Computed values

Q: What does ωB97X-D3(BJ) give for the homogeneous gas-phase protolytic reaction between WOF4 and PH3 producing WO(PH2)F3 and HF?
A: The length of the reacting W–F bond in the first reactant is 1.85 Å, the W-F Mayer BO (reacting bond, reactant 1) is 1.02, the Hirshfeld charge of W in the first reactant is 1.01 e, the second reactant's reacting H–P bond length is 1.42 Å and the Mayer bond order (MBO) of the reactive H–P bond in the second reactant is 0.98.

Task: estimate the ωB97X-V result for the transition state of the gas-phase silylation WOF4 + SiH2Cl2 → WO(SiHCl2)F3 + HF (singlet path).
Answer: length of the breaking W–F bond 2.15 Å, breaking-bond W-F MBO 0.44, length of the breaking H–Si bond 1.85 Å, breaking-bond H-Si MBO 0.37, W-Si distance (forming bond) 2.86 Å and BO_Mayer(W–Si) of the forming bond 0.48